Relaxed structures from a DFT study of these cases:
- Si on N's site with added H near the interface of Si3N4 on the polar faces of GaN
- Si on N's site near the interface of Si3N4 on the polar faces of GaN

They can include metastable forms and reference structures, such as a clean host or a free molecule. Learned potentials proposed many of the starting structures, and made any amorphous part.

A periodic cell (Ga75H22N145Si51, charge +1, net moment 1 μB), relaxed in r2SCAN:
293
Lattice="11.4786 0 0 -0.4415 11.4701 0 -0.2932 -0.2245 23.9293" pbc="T T T"
H 7.196 10.352 -0.001
N 10.159 1.239 0.43
N 0.031 6.63 0.534
N 9.183 4.401 0.669
N 6.125 4.982 0.746
N 1.686 0.445 0.816
N 6.991 1.972 0.791
N 3.838 2.717 0.829
N 0.761 3.565 0.824
N 2.168 8.863 0.795
N 10.532 9.642 0.752
N 4.302 11.101 0.777
N 3.057 5.776 0.852
N 8.294 7.357 0.906
N 5.252 8.083 0.857
N 7.406 10.42 0.984
Ga 8.736 2.501 1.237
Ga 0.399 1.681 1.344
Ga 1.788 7.037 1.328
Ga 10.128 7.844 1.31
Ga 0.841 10.191 1.334
Ga 9.221 10.982 1.277
Ga 6.523 0.285 1.444
Ga 3.37 0.907 1.441
Ga 5.687 3.176 1.393
Ga 2.579 4.084 1.444
Ga 10.947 4.87 1.393
Ga 7.84 5.554 1.422
Ga 4.754 6.267 1.384
Ga 6.983 8.631 1.506
Ga 3.914 9.345 1.467
N 0.354 1.741 3.324
N 8.794 2.507 3.261
N 10.964 4.821 3.312
N 7.865 5.531 3.339
N 1.706 7.101 3.321
N 10.099 7.849 3.283
N 0.819 10.137 3.311
N 9.208 10.953 3.259
N 6.533 0.204 3.397
N 3.471 0.952 3.393
N 5.648 3.261 3.356
N 2.566 4.002 3.389
N 4.82 6.324 3.358
N 6.981 8.633 3.413
N 3.908 9.375 3.388
Ga 7.011 2.002 3.945
Ga 3.035 5.803 3.937
Ga -0.038 6.587 3.935
Ga 8.306 7.328 3.915
Ga 10.531 9.677 3.895
Ga 1.681 0.455 3.968
Ga 10.089 1.241 3.977
Ga 3.897 2.737 4.011
Ga 0.803 3.506 3.98
Ga 9.208 4.27 3.959
Ga 6.095 5.029 3.994
Ga 5.221 8.091 4.029
Ga 2.119 8.885 3.976
Ga 7.457 10.432 3.985
Ga 4.344 11.165 4.039
N 8.267 7.321 5.84
N 1.691 0.462 5.948
N 10.095 1.23 5.948
N 7.008 1.991 5.922
N 0.812 3.507 5.943
N 9.216 4.283 5.923
N 6.103 5.028 5.942
N 3.037 5.794 5.91
N -0.034 6.554 5.891
N 2.129 8.907 5.93
N 10.534 9.685 5.853
N 3.898 2.747 5.966
N 5.212 8.102 5.972
N 7.466 10.414 5.95
N 4.351 11.171 5.987
Ga 10.051 7.857 6.295
Ga 7.87 5.547 6.525
Ga 1.752 7.101 6.464
Ga 6.993 8.628 6.543
Ga 6.57 0.211 6.588
Ga 3.451 0.971 6.607
Ga 0.383 1.728 6.616
Ga 8.762 2.495 6.569
Ga 5.669 3.241 6.574
Ga 2.575 4.023 6.583
Ga 10.985 4.779 6.569
Ga 4.786 6.303 6.578
Ga 3.893 9.39 6.591
Ga 0.801 10.163 6.609
Ga 9.228 10.918 6.613
N 1.905 7.193 8.439
N 8.73 2.5 8.527
N 5.659 3.226 8.532
N 10.984 4.6 8.537
N 7.82 5.51 8.479
N 4.775 6.295 8.539
H 0.885 7.33 8.533
N 6.929 8.653 8.502
N 3.909 9.409 8.537
N 6.569 0.196 8.556
N 3.482 0.995 8.568
N 0.405 1.697 8.601
N 2.571 4.025 8.558
Si 10.185 7.99 8.558
N 0.876 10.223 8.599
N 9.217 10.999 8.583
Ga 9.146 4.257 9.141
Ga 5.181 8.103 9.141
Ga 10.078 1.288 9.209
Ga 6.984 1.973 9.188
Ga 3.908 2.761 9.217
Ga 6.08 4.987 9.159
Ga 3.028 5.779 9.214
Ga 8.067 7.274 9.162
Ga 7.472 10.41 9.198
Ga 4.352 11.173 9.175
Ga 1.768 0.488 9.295
Ga 0.867 3.435 9.274
Ga 2.19 8.973 9.262
Ga -0.281 6.221 9.417
Ga 10.623 9.969 9.497
N 9.212 4.345 11.071
N 6.151 4.988 11.11
N 3.016 5.801 11.149
N 8.339 7.374 11.057
N 5.249 8.055 11.078
N 4.29 11.099 11.115
N 10.067 1.262 11.156
N 6.997 1.967 11.159
N 3.909 2.768 11.173
N -0.028 6.544 11.223
N 2.151 8.838 11.204
N 7.454 10.403 11.171
N 1.75 0.435 11.284
N 0.847 3.497 11.273
N 10.586 9.828 11.484
Ga 6.487 0.16 11.724
Ga 8.768 2.567 11.725
Ga 4.812 6.257 11.715
Ga 10.114 7.933 11.747
Ga 6.995 8.612 11.727
Ga 5.676 3.221 11.793
Ga 10.971 4.772 11.801
Ga 7.877 5.608 11.757
Ga 3.947 9.294 11.78
Ga 3.516 0.978 11.875
Ga 0.364 1.683 11.886
Ga 2.618 4.046 11.946
Ga 1.716 7.047 11.866
Ga 9.117 11.045 11.966
Ga 0.974 10.13 12.099
H 0.202 1.484 13.418
H 3.796 1.135 13.457
N 6.111 -0.01 13.552
N 8.939 2.954 13.577
N 5.016 6.1 13.606
N 10.002 7.805 13.637
N 6.99 8.275 13.601
N 10.786 5.176 13.677
N 8.079 5.77 13.664
N 2.951 4.276 13.811
N 1.412 7.131 13.771
N 4.072 8.679 13.76
N 5.583 3.135 13.868
N 9.029 -0.005 13.963
N 1.604 9.819 13.993
H 6.553 3.381 14.1
H -0.035 4.516 14.134
Si 9.132 4.565 14.143
Si 8.408 7.419 14.168
Si 5.503 7.603 14.211
H 4.277 9.613 14.151
Si -0.211 6.834 14.293
Si 4.56 4.646 14.367
H 0.453 2.636 14.487
Si 2.402 8.331 14.515
H 9.33 10.969 14.516
Si 5.586 1.32 14.581
Si 6.957 11.173 14.637
Si 8.828 1.716 14.742
N 0.555 3.379 15.182
N 7.246 1.369 15.291
Si 2.18 3.896 15.285
Si 0.906 10.592 15.278
N 1.524 0.8 15.513
N 10.679 10.631 15.689
N 3.378 2.728 15.849
N 9.183 4.3 15.803
N 4.655 0.442 15.908
N 10.097 1.822 15.927
N 5.702 7.638 15.917
N 8.477 7.859 15.867
N 6.59 10.163 15.934
N -0.382 6.788 16.034
N 4.715 4.827 16.093
Si 10.613 3.442 16.209
N 2.815 8.032 16.191
Si -0.098 0.793 16.296
Si 3.025 1.168 16.287
H 9.035 5.087 16.423
N 1.957 5.25 16.404
Si 7.045 8.581 16.456
Si 9.81 7.582 16.915
Si 4.387 7.918 16.921
N 1.298 10.02 16.913
Si 5.275 10.856 16.932
Si 4.545 3.334 16.988
H 6.43 2.053 17.068
Si 3.453 5.388 17.21
Si 0.507 5.746 17.17
Si -0.356 10.188 17.315
N 4.258 9.568 17.544
N 11.084 4.204 17.633
Si 2.521 9.161 17.623
N 5.7 2.349 17.722
H 6.818 6.036 17.842
N 2.593 1.345 17.93
N -0.138 0.308 18.014
N 10.308 8.908 17.955
N 9.402 6.426 18.098
N 4.074 6.687 18.112
N 6.861 0.111 18.177
N 3.499 3.993 18.199
N 7.093 8.758 18.163
H 2.051 0.603 18.347
N 0.612 6.742 18.6
H 8.739 2.135 18.675
Si 7.93 5.982 18.803
Si 2.673 2.724 18.937
Si 7.378 10.352 18.889
N 9.649 2.198 19.124
Si 10.067 3.879 19.07
Si 5.918 1.264 19.155
N 8.361 4.416 19.341
N 2.115 8.841 19.349
Si 10.365 0.677 19.426
Si 10.572 6.505 19.383
N 8.984 10.664 19.511
Si 6.507 8.116 19.729
Si 10.115 9.29 19.659
Si 4.285 6.267 19.835
N 4.98 -0.077 19.952
N 1.3 3.02 19.964
Si 1.613 7.26 19.953
N 3.818 2.29 20.115
N 10.934 4.972 20.088
N 5.435 4.891 20.166
N 2.573 5.851 20.279
N 7.502 6.851 20.255
N 9.904 7.763 20.327
N 4.899 7.915 20.282
N 6.644 9.746 20.323
N 6.404 2.462 20.37
Si 7.118 4.026 20.436
N 2.146 0.311 20.507
Si 1.134 4.646 20.615
N -0.023 9.881 20.612
Si 1.722 10.057 20.594
Si 3.779 0.732 20.793
Si 4.899 3.357 20.751
Si 4.785 9.729 20.808
N 10.994 0.928 21.136
Si 1.134 1.59 21.052
H -0.381 10.698 21.124
Si 8.697 7.365 21.474
H 0.173 8.23 21.528
N 0.712 7.363 21.568
N 3.142 9.871 21.685
Si 7.267 10.09 21.918
N 8.366 0.283 22.138
N 7.364 4.295 22.17
N 0.782 4.826 22.323
N 8.21 8.741 22.324
N 4.513 3.636 22.405
N 9.548 6.02 22.361
N 5.535 10.145 22.408
H 7.562 0.827 22.476
N 4.083 0.939 22.468
Si 9.805 1.259 22.489
N 1.678 2.297 22.532
N 10.124 3.032 22.506
H 5.497 6.122 22.55
Si -0.161 6.231 22.641
Si 8.971 4.39 22.824
Si 5.784 4.722 22.926
Si 3.429 2.404 23.037
Si 0.382 3.347 23.032
Si 4.055 10.829 22.957
H 1.944 8.634 23.703
H 10.155 9.397 23.66
H 7.949 7.287 23.824
H 4.985 7.912 23.766

A periodic cell (Ga75H22N145Si51, charge +1, net moment 1 μB), relaxed in r2SCAN:
293
Lattice="11.4786 0 0 -0.4415 11.4701 0 -0.2932 -0.2245 23.9293" pbc="T T T"
H 7.184 10.336 0.005
N 10.159 1.237 0.431
N 0.031 6.627 0.537
N 9.181 4.399 0.671
N 1.686 0.438 0.824
N 6.989 1.966 0.794
N 3.837 2.714 0.834
N 0.763 3.561 0.825
N 6.125 4.98 0.752
N 3.058 5.771 0.847
N 2.167 8.859 0.801
N 10.533 9.638 0.763
N 4.3 11.094 0.782
N 8.295 7.355 0.915
N 5.25 8.081 0.874
N 7.402 10.414 0.988
Ga 8.735 2.498 1.237
Ga 0.4 1.677 1.344
Ga 1.792 7.032 1.329
Ga 10.129 7.839 1.317
Ga 0.844 10.185 1.346
Ga 9.217 10.98 1.274
Ga 6.52 0.28 1.448
Ga 3.37 0.904 1.444
Ga 5.687 3.172 1.395
Ga 2.581 4.084 1.45
Ga 10.947 4.863 1.39
Ga 7.84 5.552 1.429
Ga 4.75 6.262 1.394
Ga 6.983 8.625 1.519
Ga 3.908 9.342 1.482
N 0.353 1.735 3.326
N 8.791 2.503 3.262
N 10.963 4.809 3.307
N 7.865 5.531 3.349
N 1.708 7.095 3.319
N 10.098 7.845 3.297
N 0.821 10.127 3.326
N 9.203 10.953 3.258
N 6.527 0.198 3.402
N 3.471 0.948 3.398
N 5.649 3.255 3.358
N 2.568 4.003 3.396
N 4.813 6.318 3.369
N 6.98 8.626 3.428
N 3.896 9.367 3.405
Ga 7.009 1.996 3.95
Ga -0.028 6.571 3.926
Ga 8.305 7.324 3.926
Ga 10.527 9.683 3.892
Ga 1.682 0.45 3.972
Ga 10.087 1.239 3.976
Ga 3.897 2.733 4.014
Ga 0.805 3.499 3.979
Ga 9.208 4.263 3.959
Ga 6.091 5.023 3.997
Ga 3.027 5.804 3.962
Ga 5.215 8.086 4.038
Ga 2.109 8.864 4.008
Ga 7.453 10.431 3.988
Ga 4.339 11.157 4.049
N 7.008 1.984 5.927
N 0.817 3.5 5.942
N 9.216 4.275 5.921
N 6.103 5.024 5.941
N 3.022 5.801 5.937
N -0.043 6.534 5.87
N 8.279 7.323 5.878
N 10.519 9.684 5.851
N 1.69 0.457 5.952
N 10.095 1.227 5.95
N 3.901 2.741 5.967
N 5.21 8.098 5.979
N 2.105 8.875 5.972
N 7.461 10.413 5.953
N 4.343 11.155 5.997
Ga 10.077 7.844 6.221
Ga 7.868 5.53 6.532
Ga 6.562 0.205 6.596
Ga 3.451 0.967 6.612
Ga 0.384 1.728 6.615
Ga 8.762 2.492 6.577
Ga 5.67 3.235 6.578
Ga 2.581 4.019 6.59
Ga 10.985 4.771 6.561
Ga 4.785 6.298 6.583
Ga 1.711 7.075 6.571
Ga 6.982 8.634 6.554
Ga 3.877 9.373 6.606
Ga 0.795 10.168 6.624
Ga 9.22 10.919 6.608
H -0.3 8.243 7.625
N 8.756 2.522 8.533
N 5.666 3.215 8.532
N 11.02 4.714 8.53
N 7.822 5.488 8.475
N 4.815 6.288 8.538
N 1.786 7.074 8.536
N 6.924 8.654 8.507
N 6.565 0.189 8.563
N 3.489 0.99 8.569
N 0.406 1.717 8.6
N 2.593 4.018 8.56
N 3.864 9.37 8.55
N 0.877 10.242 8.616
N 9.224 10.973 8.584
Si 10.156 7.997 8.674
Ga 9.207 4.309 9.138
Ga 8.056 7.249 9.136
Ga 5.177 8.1 9.148
Ga 10.083 1.29 9.209
Ga 7 1.975 9.189
Ga 3.92 2.752 9.223
Ga 6.099 4.968 9.165
Ga 3.081 5.779 9.21
Ga 2.118 8.883 9.25
Ga 7.467 10.405 9.208
Ga 4.335 11.145 9.178
Ga 1.781 0.499 9.303
Ga 0.874 3.461 9.26
Ga 0.197 6.341 9.273
Ga 10.658 10.012 9.544
N 8.339 7.382 11.036
N 9.211 4.356 11.059
N 6.154 4.989 11.114
N -0.016 6.604 11.136
N 5.251 8.057 11.081
N 4.292 11.101 11.117
N 10.071 1.267 11.151
N 7.003 1.97 11.158
N 3.914 2.771 11.177
N 3.026 5.807 11.153
N 2.146 8.848 11.208
N 7.458 10.408 11.177
N 1.75 0.453 11.289
N 0.845 3.527 11.254
N 10.589 9.848 11.509
Ga 6.489 0.164 11.724
Ga 8.775 2.581 11.714
Ga 10.964 4.835 11.72
Ga 7.881 5.623 11.746
Ga 4.818 6.259 11.722
Ga 10.112 7.94 11.73
Ga 7 8.61 11.723
Ga 5.682 3.224 11.796
Ga 3.943 9.295 11.771
Ga 3.521 0.983 11.88
Ga 0.365 1.712 11.878
Ga 2.621 4.056 11.943
Ga 1.724 7.064 11.871
Ga 9.114 11.059 11.979
Ga 0.983 10.143 12.11
H 0.205 1.514 13.411
H 3.796 1.138 13.46
N 6.117 0 13.554
N 8.946 2.96 13.565
N 10.8 5.195 13.625
N 5.025 6.106 13.611
N 10.006 7.81 13.623
N 6.994 8.283 13.6
N 8.087 5.778 13.652
N 2.959 4.282 13.809
N 1.418 7.137 13.771
N 4.076 8.684 13.758
N 5.589 3.141 13.87
N 9.035 0.005 13.965
N 1.61 9.827 13.998
H 6.56 3.388 14.101
H -0.014 4.529 14.061
Si 9.15 4.576 14.114
H 4.281 9.62 14.144
Si 8.412 7.425 14.16
Si 5.508 7.611 14.211
Si -0.208 6.84 14.283
Si 4.567 4.652 14.368
H 0.458 2.652 14.473
Si 2.408 8.339 14.516
H 9.335 10.98 14.519
Si 5.594 1.329 14.584
Si 6.962 11.182 14.639
Si 8.834 1.729 14.738
N 0.56 3.397 15.166
N 7.254 1.38 15.293
Si 2.185 3.905 15.28
Si 0.91 10.601 15.281
N 1.526 0.809 15.514
N 10.681 10.64 15.689
N 3.38 2.735 15.85
N 9.205 4.321 15.776
N 4.66 0.449 15.908
N 10.104 1.836 15.922
N 5.706 7.647 15.918
N 8.482 7.866 15.861
N 6.595 10.171 15.935
N -0.379 6.792 16.025
N 4.72 4.831 16.095
Si 10.623 3.456 16.194
N 2.818 8.039 16.192
Si -0.096 0.802 16.295
Si 3.028 1.175 16.287
H 9.046 5.106 16.395
N 1.963 5.256 16.403
Si 7.05 8.588 16.453
Si 9.813 7.586 16.91
Si 4.391 7.924 16.922
N 1.3 10.028 16.916
Si 5.278 10.862 16.932
Si 4.548 3.338 16.99
H 6.432 2.057 17.072
Si 3.457 5.392 17.212
Si 0.511 5.752 17.165
Si -0.356 10.195 17.315
N 4.26 9.574 17.546
N 11.087 4.209 17.626
Si 2.523 9.166 17.623
N 5.702 2.353 17.725
H 6.819 6.04 17.84
N 2.599 1.349 17.931
N -0.137 0.314 18.013
N 10.31 8.913 17.952
N 9.404 6.431 18.093
N 4.078 6.692 18.113
N 6.864 0.116 18.179
N 3.502 3.997 18.201
N 7.096 8.762 18.162
H 2.058 0.606 18.348
N 0.614 6.746 18.597
H 8.741 2.138 18.671
Si 7.933 5.986 18.799
Si 2.676 2.727 18.939
Si 7.38 10.356 18.89
N 9.649 2.202 19.124
Si 10.069 3.882 19.063
Si 5.921 1.267 19.158
N 8.362 4.42 19.339
N 2.118 8.844 19.349
Si 10.366 0.681 19.425
Si 10.574 6.508 19.379
N 8.986 10.667 19.511
Si 6.509 8.119 19.727
Si 10.117 9.292 19.657
Si 4.286 6.27 19.836
N 4.984 -0.074 19.956
N 1.302 3.022 19.964
Si 1.614 7.263 19.952
N 3.818 2.293 20.121
N 10.935 4.975 20.084
N 5.435 4.894 20.17
N 2.574 5.853 20.278
N 7.504 6.854 20.252
N 9.905 7.765 20.325
N 4.902 7.918 20.283
N 6.646 9.748 20.324
N 6.407 2.466 20.373
Si 7.119 4.031 20.435
N 2.149 0.312 20.508
Si 1.134 4.648 20.614
N -0.021 9.882 20.611
Si 1.724 10.058 20.594
Si 3.782 0.734 20.797
Si 4.901 3.36 20.755
Si 4.787 9.73 20.81
N 10.995 0.93 21.136
Si 1.136 1.591 21.052
H -0.38 10.699 21.123
Si 8.698 7.367 21.473
H 0.173 8.23 21.528
N 0.712 7.364 21.568
N 3.143 9.871 21.686
Si 7.269 10.09 21.921
N 8.368 0.283 22.14
N 7.364 4.299 22.171
N 0.781 4.826 22.323
N 8.212 8.741 22.327
N 4.516 3.635 22.41
N 9.549 6.021 22.362
N 5.537 10.144 22.411
H 7.563 0.826 22.478
N 4.083 0.937 22.473
Si 9.805 1.259 22.488
N 1.68 2.296 22.533
N 10.124 3.032 22.509
H 5.496 6.123 22.558
Si -0.16 6.232 22.642
Si 8.971 4.391 22.824
Si 5.785 4.723 22.931
Si 3.429 2.403 23.041
Si 0.384 3.346 23.032
Si 4.055 10.826 22.96
H 1.946 8.636 23.709
H 10.163 9.391 23.671
H 7.949 7.287 23.832
H 4.982 7.911 23.782

A periodic cell (Ga75H22N145Si51, charge +2), relaxed in r2SCAN:
293
Lattice="11.4786 0 0 -0.4415 11.4701 0 -0.2932 -0.2245 23.9293" pbc="T T T"
H 7.221 10.349 0.01
N 10.156 1.223 0.441
N 0.024 6.616 0.541
N 9.177 4.386 0.67
N 6.117 4.97 0.746
N 6.985 1.957 0.796
N 3.832 2.703 0.834
N 0.758 3.549 0.827
N 2.158 8.852 0.81
N 10.527 9.625 0.778
N 4.296 11.086 0.782
N 1.678 0.424 0.868
N 3.052 5.761 0.852
N 8.289 7.344 0.917
N 5.242 8.073 0.865
N 7.408 10.41 1.001
Ga 8.731 2.485 1.232
Ga 1.786 7.021 1.326
Ga 10.122 7.823 1.317
Ga 9.22 10.969 1.295
Ga 6.516 0.27 1.445
Ga 3.377 0.896 1.448
Ga 0.387 1.676 1.352
Ga 5.683 3.163 1.388
Ga 2.575 4.072 1.446
Ga 10.941 4.853 1.386
Ga 7.832 5.537 1.416
Ga 4.748 6.253 1.384
Ga 0.832 10.164 1.36
Ga 6.974 8.619 1.505
Ga 3.904 9.334 1.478
N 0.348 1.723 3.336
N 8.79 2.484 3.263
N 10.96 4.797 3.308
N 7.857 5.508 3.337
N 1.707 7.086 3.321
N 10.088 7.825 3.312
N 9.208 10.926 3.294
N 6.525 0.185 3.402
N 3.463 0.934 3.404
N 5.643 3.24 3.355
N 2.564 3.99 3.395
N 4.812 6.308 3.362
N 6.969 8.617 3.418
N 3.891 9.358 3.403
N 0.801 10.114 3.357
Ga 7.005 1.985 3.944
Ga 9.203 4.248 3.949
Ga 3.028 5.791 3.95
Ga -0.025 6.554 3.918
Ga 8.279 7.302 3.9
Ga 10.517 9.645 3.916
Ga 1.676 0.441 3.979
Ga 10.084 1.226 3.984
Ga 3.894 2.721 4.01
Ga 0.803 3.489 3.977
Ga 6.084 5.007 3.987
Ga 5.208 8.075 4.031
Ga 2.112 8.853 4.009
Ga 7.443 10.415 3.991
Ga 4.337 11.148 4.047
N 8.239 7.293 5.846
N 7.009 1.974 5.925
N 0.815 3.489 5.944
N 9.216 4.264 5.915
N 6.094 5.005 5.934
N 3.028 5.788 5.927
N -0.033 6.526 5.872
N 1.682 0.438 5.963
N 10.095 1.208 5.959
N 3.896 2.728 5.965
N 5.204 8.089 5.974
N 2.113 8.868 5.974
N 10.52 9.616 5.964
N 7.46 10.399 5.959
N 4.343 11.15 5.996
Ga 10.033 7.761 6.19
Ga 10.984 4.759 6.547
Ga 7.853 5.509 6.516
Ga 6.56 0.2 6.594
Ga 3.45 0.957 6.609
Ga 0.383 1.718 6.617
Ga 8.759 2.483 6.572
Ga 5.665 3.222 6.573
Ga 2.583 4.011 6.583
Ga 4.788 6.288 6.575
Ga 1.739 7.068 6.557
Ga 6.971 8.622 6.551
Ga 3.885 9.369 6.604
Ga 0.814 10.148 6.643
Ga 9.206 10.914 6.623
H -0.193 7.63 7.967
N 8.76 2.53 8.529
N 5.668 3.218 8.528
N 11.011 4.781 8.52
N 7.836 5.502 8.463
N 4.838 6.289 8.532
N 1.857 7.079 8.528
N 6.913 8.662 8.508
N 3.872 9.382 8.547
N 6.566 0.198 8.562
N 3.486 0.989 8.566
N 0.4 1.73 8.602
N 2.594 4.02 8.554
Si 10.037 8.19 8.559
N 0.874 10.224 8.625
N 9.221 10.964 8.598
Ga 9.208 4.319 9.134
Ga 5.17 8.104 9.149
Ga 10.079 1.303 9.215
Ga 7 1.982 9.191
Ga 3.919 2.752 9.222
Ga 6.106 4.967 9.163
Ga 3.116 5.77 9.209
Ga 0.27 6.367 9.243
Ga 8.021 7.252 9.151
Ga 7.449 10.414 9.221
Ga 4.338 11.154 9.182
Ga 1.782 0.51 9.305
Ga 0.873 3.482 9.254
Ga 2.147 8.889 9.259
Ga 10.686 10.069 9.604
N 8.333 7.393 11.034
N 9.205 4.367 11.05
N 6.15 4.996 11.109
N 3.017 5.816 11.149
N -0.046 6.658 11.067
N 5.244 8.063 11.08
N 4.289 11.111 11.118
N 10.067 1.274 11.152
N 7.001 1.979 11.156
N 3.909 2.779 11.173
N 0.836 3.552 11.24
N 2.147 8.863 11.209
N 7.452 10.417 11.184
N 1.741 0.462 11.282
N 10.586 9.866 11.527
Ga 6.482 0.178 11.732
Ga 8.77 2.591 11.713
Ga 10.955 4.866 11.692
Ga 7.871 5.625 11.748
Ga 4.812 6.266 11.726
Ga 10.095 7.964 11.731
Ga 6.986 8.623 11.729
Ga 5.676 3.228 11.8
Ga 3.945 9.307 11.781
Ga 3.514 0.992 11.884
Ga 0.361 1.731 11.874
Ga 2.618 4.066 11.944
Ga 1.717 7.082 11.857
Ga 9.101 11.077 11.999
Ga 0.991 10.158 12.127
H 0.214 1.527 13.404
H 3.759 1.133 13.458
N 6.114 0.015 13.559
N 8.947 2.965 13.561
N 10.804 5.208 13.597
N 8.088 5.783 13.645
N 5.025 6.107 13.61
N 10.002 7.816 13.616
N 6.99 8.283 13.597
N 2.958 4.287 13.806
N 1.411 7.144 13.753
N 4.074 8.689 13.757
N 5.587 3.143 13.87
N 9.033 0.01 13.968
H -0.008 4.54 14.029
N 1.606 9.831 13.999
H 6.558 3.392 14.1
Si 9.155 4.581 14.105
Si 8.409 7.43 14.161
Si 5.504 7.612 14.213
H 4.278 9.621 14.153
Si -0.21 6.847 14.279
Si 4.564 4.654 14.371
H 0.456 2.658 14.466
Si 2.405 8.341 14.512
H 9.334 10.985 14.527
Si 5.6 1.339 14.599
Si 6.96 11.189 14.645
Si 8.834 1.739 14.741
N 0.555 3.411 15.15
N 7.258 1.387 15.3
Si 2.182 3.908 15.277
Si 0.903 10.604 15.284
N 1.519 0.812 15.512
N 10.674 10.641 15.687
N 3.378 2.736 15.844
N 9.212 4.33 15.764
N 4.658 0.453 15.909
N 10.106 1.842 15.919
N 5.702 7.647 15.917
N 8.479 7.867 15.858
N 6.591 10.171 15.933
N -0.382 6.792 16.019
N 4.717 4.831 16.096
Si 10.627 3.462 16.188
N 2.813 8.037 16.185
Si -0.101 0.803 16.299
Si 3.023 1.177 16.285
H 9.045 5.109 16.389
N 1.96 5.259 16.399
Si 7.046 8.588 16.454
Si 9.809 7.584 16.91
Si 4.386 7.921 16.921
N 1.292 10.024 16.913
Si 5.273 10.86 16.934
Si 4.544 3.337 16.99
H 6.436 2.064 17.081
Si 3.452 5.39 17.213
Si 0.508 5.751 17.163
Si -0.363 10.192 17.314
N 4.252 9.572 17.54
N 11.086 4.207 17.624
Si 2.515 9.164 17.623
N 5.697 2.353 17.728
H 6.814 6.035 17.836
N 2.592 1.347 17.928
N -0.143 0.311 18.013
N 10.304 8.909 17.951
N 9.4 6.425 18.089
N 4.071 6.69 18.112
N 6.856 0.111 18.18
N 3.495 3.994 18.2
N 7.091 8.759 18.161
H 2.054 0.602 18.343
N 0.608 6.744 18.594
H 8.732 2.136 18.685
Si 7.928 5.98 18.796
Si 2.672 2.722 18.939
Si 7.374 10.352 18.891
N 9.646 2.198 19.125
Si 10.065 3.877 19.061
Si 5.911 1.262 19.16
N 8.358 4.415 19.336
N 2.113 8.839 19.348
Si 10.36 0.675 19.425
Si 10.569 6.503 19.377
N 8.981 10.662 19.511
Si 6.504 8.112 19.726
Si 10.111 9.286 19.657
Si 4.28 6.264 19.836
N 4.979 -0.085 19.957
N 1.302 3.015 19.97
Si 1.609 7.257 19.95
N 3.82 2.281 20.114
N 10.933 4.97 20.083
N 5.43 4.887 20.171
N 2.568 5.847 20.277
N 7.499 6.847 20.25
N 9.899 7.758 20.324
N 4.897 7.911 20.282
N 6.642 9.74 20.325
N 6.404 2.459 20.374
Si 7.115 4.025 20.432
N 2.144 0.304 20.506
Si 1.131 4.643 20.614
N -0.027 9.874 20.613
Si 1.718 10.05 20.594
Si 3.776 0.724 20.795
Si 4.897 3.352 20.753
Si 4.782 9.72 20.811
N 10.99 0.921 21.137
Si 1.131 1.581 21.051
H -0.386 10.691 21.124
Si 8.693 7.358 21.472
H 0.165 8.221 21.529
N 0.705 7.356 21.569
N 3.137 9.861 21.688
Si 7.262 10.078 21.922
N 8.363 0.271 22.145
N 7.359 4.291 22.17
N 0.777 4.814 22.325
N 8.207 8.729 22.333
N 4.507 3.627 22.408
N 9.544 6.011 22.363
N 5.532 10.133 22.415
H 7.556 0.82 22.466
N 4.077 0.927 22.473
Si 9.801 1.247 22.485
N 1.671 2.277 22.541
N 10.118 3.019 22.512
H 5.49 6.118 22.556
Si -0.166 6.221 22.638
Si 8.965 4.38 22.821
Si 5.778 4.716 22.923
Si 3.425 2.393 23.038
Si 0.377 3.334 23.032
Si 4.051 10.816 22.957
H 1.929 8.635 23.716
H 10.154 9.382 23.685
H 7.951 7.28 23.833
H 4.97 7.906 23.774
